## H2/Si(110):H, with each top-layer Si bonded to a single H, not dissociated, surface concentration 0.80E14 cm-2
r2SCAN+rVV10 results
shortest nonbonded distance from adsorbate H to surface H: 2.72 Å
largest change in H-H bond length on adsorption: 0.002 Å

## SiH3(NiPr2) adsorbed on GaN(0001) with NH2 on 3/4 of the top Ga atoms and NH3 on the remaining 1/4, not dissociated, surface concentration 0.95E14 cm-2
r2SCAN+rVV10 results
remark: the slab has an unscreened polarization field
shortest nonbonded distance from adsorbate H to surface H: 2.29 Å